{"formula": "tetragonal scandium lithium carbide ScLiC2", "sg": "P4/nmm", "xc": "DFT (PBE)", "density of states within about 0.2 eV of the Fermi level [states/eV per atom]": 0.219}